Simulation summary

- HfO2 (Pca21), W on Hf's site, net spin 2 μB at charge -2 and 1 μB at charge -3: DD-r2SCAN + one-dimensional multiphonon theory with HSE06 coupling (remark: one charge is never the lowest (negative U); depends on where the coupling is taken; such values missed their lab check badly, and real capture can be far faster) direct MPE electron capture cross section at 300 K (initial charge -2) 1.5e-17 cm²
- 4H-SiC, (Si_C + F_i) complex, on the hexagonal site of C, net spin 0 μB at charge +1 and 1 μB at charge 0, in a metastable form at charge +1: HSE06 + one-dimensional multiphonon theory (remark: one charge is never the lowest (negative U); the carrier changes its orbital on the way; one vibration describes it poorly; such values missed their lab check badly, and real capture can be far faster) direct nonradiative multiphonon hole capture cross section at T = 300 K, initial charge state 0 3.2e-16 cm², direct nonradiative multiphonon hole capture cross section at T = 150 K, initial charge state 0 3.2e-16 cm², direct nonradiative multiphonon hole capture cross section at T = 450 K, initial charge state 0 3.7e-16 cm², C_p (300 K, direct multiphonon capture, defect charge q = 0 before capture) 2.9e-09 cm³/s, E_a of the hole-capture cross-section σ_p(T) around 300 K (initial charge state q = 0) 0.01 eV
- wurtzite AlN (P6_3mc, No. 186), (Ga_Al + V_Al) complex, net spin 2 μB at charge +1 and 3 μB at charge 0: HSE06 + one-dimensional multiphonon theory (remark: may be a broken-symmetry spin state; such values missed their lab check badly, and real capture can be far faster) direct nonradiative multiphonon hole capture cross section at T = 300 K, initial charge state 0 3.7e-16 cm², direct nonradiative multiphonon hole capture cross section at T = 150 K, initial charge state 0 4e-16 cm², direct nonradiative multiphonon hole capture cross section at T = 450 K, initial charge state 0 4.4e-16 cm², C_p (300 K, direct multiphonon capture, defect charge q = 0 before capture) 3.5e-09 cm³/s, E_a of the hole-capture cross-section σ_p(T) around 300 K (initial charge state q = 0) 0.01 eV
- zinc-blende GaAs (F-43m), Cu on Ga's site, net spin 1 μB at charge -1 and 0 μB at charge -2: DD-r2SCAN + one-dimensional multiphonon theory with HSE06 coupling (remark: from an extrapolated curve; other routes probably dominate; such values missed their lab check badly, and real capture can be far faster) direct nonradiative multiphonon hole capture cross section at T = 300 K, initial charge state -2 1.3e-21 cm²
- wurtzite GaN (P63mc), As on N's site next to interstitial N, net spin 1 μB at charge +2 and 0 μB at charge +1: DD-r2SCAN + one-dimensional multiphonon theory with HSE06 coupling (remark: it has rearranged away from the named sites; one charge is never the lowest (negative U); the pair isn't bound at some charges; such values missed their lab check badly, and real capture can be far faster) direct nonradiative multiphonon hole capture cross section at T = 300 K, initial charge state +1 1.5e-20 cm²
- β-Ga2O3, (S_O + V_O) complex, on the O site with 3 Ga neighbours at a mean 1.91 Å and the O site with 4 Ga neighbours at a mean 2.01 Å, net spin 1 μB at charge +3 and 0 μB at charge +2: HSE06 + one-dimensional multiphonon theory (remark: one charge is never the lowest (negative U); the same atoms are lower as another defect; the pair isn't bound at some charges; from an extrapolated curve; other routes probably dominate; such values missed their lab check badly, and real capture can be far faster) direct MPE electron capture cross section at 300 K (initial charge +3) 3.3e-23 cm², direct MPE electron capture cross section at 450 K (initial charge +3) 1e-21 cm², electron capture coefficient C_n at 300 K by direct multiphonon capture, initial charge state +3 7.3e-16 cm³/s, activation energy of the electron capture cross-section near 300 K, charge state +3 0.20 eV
- MgO (Fm-3m, No. 225), point defect Ni_Mg, net spin 2 μB at charge 0 and 1 μB at charge -1: HISS + one-dimensional multiphonon theory with HSE06 coupling (remark: such values missed their lab check badly, and real capture can be far faster) direct MPE electron capture cross section at 300 K (initial charge 0) 3.8e-16 cm²
- tetragonal SrTiO3 (I4/mcm), vacancy of Ti, net spin 1 μB at charge -1 and 0 μB at charge -2, in a metastable form at charge -2: r2SCAN + one-dimensional multiphonon theory with HSE06 coupling (remark: one charge is never the lowest (negative U); depends on the cell's size; may include a distortion of the host itself; from an extrapolated curve; other routes probably dominate; depends on where the coupling is taken; such values missed their lab check badly, and real capture can be far faster) direct nonradiative multiphonon hole capture cross section at T = 300 K, initial charge state -2 6.4e-17 cm²
- monoclinic ZrO2, point defect C_i, net spin 1 μB at charge +3 and 0 μB at charge +2, in a metastable form at charge +2: r2SCAN + one-dimensional multiphonon theory with HSE06 coupling (remark: one charge is never the lowest (negative U); other routes probably dominate; near or past the s-wave limit, so it only shows fast capture; such values missed their lab check badly, and real capture can be far faster) direct MPE electron capture cross section at 300 K (initial charge +3) 2.3e-14 cm²
- theta-Al2O3 (C2/m, No. 12), point defect V_Al, on the Al site with 4 O neighbours at a mean 1.77 Å, net spin 2 μB at charge -1 and 1 μB at charge -2, in a metastable form at charge -1: HISS + one-dimensional multiphonon theory with HSE06 coupling (remark: from an extrapolated curve; near or past the s-wave limit, so it only shows fast capture; depends on where the coupling is taken; such values missed their lab check badly, and real capture can be far faster) direct nonradiative multiphonon hole capture cross section at T = 300 K, initial charge state -2 6.6e-13 cm²
- ZnGaInO4 (P2/m, No. 10), (F_i + F_i) complex, with its cations ordered, net spin 1 μB at charge -1 and 0 μB at charge -2, in a metastable form at charge -2: r2SCAN + one-dimensional multiphonon theory with HSE06 coupling (remark: one charge is never the lowest (negative U); other routes probably dominate; such values missed their lab check badly, and real capture can be far faster) direct MPE electron capture cross section at 300 K (initial charge -1) 3.2e-18 cm²
- diamond cubic Si (Fd-3m), C on Si's site next to interstitial Cl, net spin 1 μB at charge 0 and 0 μB at charge -1, in a metastable form at charge 0: r2SCAN + one-dimensional multiphonon theory with HSE06 coupling (remark: it has rearranged away from the named sites; from an extrapolated curve; other routes probably dominate; such values missed their lab check badly, and real capture can be far faster) direct nonradiative multiphonon hole capture cross section at T = 300 K, initial charge state -1 4.5e-24 cm²
- B4 ZnO, point defect Ir_Zn, net spin 0 μB at charge +3 and 1 μB at charge +2: HISS + one-dimensional multiphonon theory with HSE06 coupling (remark: the carrier changes its orbital on the way; the repulsion is overstated; such values missed their lab check badly, and real capture can be far faster) direct nonradiative multiphonon hole capture cross section at T = 300 K, initial charge state +2 4.8e-20 cm²
- rutile TiO2, point defect Hg_Ti, net spin 0 μB at charge +2 and 1 μB at charge +1: HSE06 + one-dimensional multiphonon theory (remark: one charge is never the lowest (negative U); depends on the cell's size; other routes probably dominate; such values missed their lab check badly, and real capture can be far faster) direct MPE electron capture cross section at 300 K (initial charge +2) 1.7e-19 cm², direct MPE electron capture cross section at 150 K (initial charge +2) 5.5e-20 cm², direct MPE electron capture cross section at 450 K (initial charge +2) 6.6e-19 cm², electron capture coefficient C_n at 300 K by direct multiphonon capture, initial charge state +2 2.1e-12 cm³/s, activation energy of the electron capture cross-section near 300 K, charge state +2 0.07 eV
- cassiterite (SnO2), point defect Cd_Sn, net spin 1 μB at charge -1 and 0 μB at charge -2: r2SCAN + one-dimensional multiphonon theory with HSE06 coupling (remark: from an extrapolated curve; other routes probably dominate; depends on where the coupling is taken; such values missed their lab check badly, and real capture can be far faster) direct nonradiative multiphonon hole capture cross section at T = 300 K, initial charge state -2 8e-20 cm²
- h-BN (P63/mmc), Mg on B's site, net spin 2 μB at charge +1 and 1 μB at charge 0: DD-r2SCAN + one-dimensional multiphonon theory with HSE06 coupling (remark: it has rearranged away from the named sites; from an extrapolated curve; such values missed their lab check badly, and real capture can be far faster) direct nonradiative multiphonon hole capture cross section at T = 300 K, initial charge state 0 4.8e-17 cm²